Simulation summary

With DD-RSH-CAM, we obtain for Na on Ta's site in B-Ta2O5 [C2/c] (remark: this charge state isn't settled) a nearest-neighbour distance d_NN of Na (neighbour: O), charge -1 of 2.14 Å, a Na off-site displacement, q = -1 of 0.28 Å, a nearest-neighbour distance d_NN of Na (neighbour: O), charge -3 of 2.14 Å, a Na off-site displacement, q = -3 of 0.14 Å, a nearest-neighbour distance d_NN of Na (neighbour: O), charge -4 of 2.11 Å and a Na off-site displacement, q = -4 of 0.10 Å.
Calculations on a Na interstitial (Naᵢ) in magnesium aluminate spinel with DD-RSH-CAM yield a nearest-neighbour distance d_NN of Na (neighbour: O), charge +1 of 2.00 Å.
Calculations on a Na-on-Ti substitution (Na_Ti) in anatase titanium dioxide with r2SCAN (remark: this charge state isn't settled) yield a nearest-neighbour distance d_NN of Na (neighbour: O), charge +3 of 2.01 Å, a Na off-site displacement, q = +3 of 0.72 Å, a nearest-neighbour distance d_NN of Na (neighbour: O), charge +2 of 1.95 Å, a Na off-site displacement, q = +2 of 0.84 Å, a nearest-neighbour distance d_NN of Na (neighbour: O), charge +1 of 2.07 Å and a Na off-site displacement, q = +1 of 0.07 Å.
With r2SCAN, we obtain for a Na interstitial (Naᵢ) in A-type lanthanum oxide (remark: this charge state isn't settled) a nearest-neighbour distance d_NN of Na (neighbour: O), charge 0 of 2.37 Å.
With HSE06, we obtain for a Na interstitial (Naᵢ) in hexagonal germanium dioxide a nearest-neighbour distance d_NN of Na (neighbour: O), charge +1 of 2.17 Å.
With r2SCAN, we obtain for a Na interstitial (Naᵢ) in α-alumina [No. 167] a nearest-neighbour distance d_NN of Na (neighbour: O), charge +1 of 2.03 Å.
Calculations on a Na interstitial (Naᵢ) in yttrium aluminum garnet (YAG) with r2SCAN (remark: this charge state isn't settled) yield a nearest-neighbour distance d_NN of Na (neighbour: O), charge 0 of 1.99 Å.
Calculations on Na on Ga's site in beta-Ga2O3 [C2/m] (on the 4i site with 6 O neighbours at a mean 1.99 Å) with DD-RSH-CAM yield a nearest-neighbour distance d_NN of Na (neighbour: O), charge +4 of 2.09 Å, a Na off-site displacement, q = +4 of 0.17 Å, a nearest-neighbour distance d_NN of Na (neighbour: O), charge +3 of 2.15 Å, a Na off-site displacement, q = +3 of 0.87 Å, a nearest-neighbour distance d_NN of Na (neighbour: O), charge +2 of 2.13 Å and a Na off-site displacement, q = +2 of 0.45 Å.
Calculations on a Na interstitial (Naᵢ) in monoclinic zirconia with HSE06 yield a nearest-neighbour distance d_NN of Na (neighbour: O), charge +1 of 2.04 Å and a nearest-neighbour distance d_NN of Na (neighbour: O), charge 0 of 2.05 Å.
With r2SCAN, we obtain for a Na interstitial (Naᵢ) in zircon-type hafnium silicate (remark: this charge state isn't settled) a nearest-neighbour distance d_NN of Na (neighbour: O), charge -1 of 1.99 Å.
Calculations on a Na-on-In substitution (Na_In) in bixbyite indium oxide [No. 206] (Wyckoff position 24d, coordinated by 6 O at an average distance of 2.19 Å) with r2SCAN yield a nearest-neighbour distance d_NN of Na (neighbour: O), charge 0 of 2.21 Å, a Na off-site displacement, q = 0 of 0.22 Å, a nearest-neighbour distance d_NN of Na (neighbour: O), charge -1 of 2.19 Å, a Na off-site displacement, q = -1 of 0.07 Å, a nearest-neighbour distance d_NN of Na (neighbour: O), charge -2 of 2.22 Å and a Na off-site displacement, q = -2 of 0.02 Å.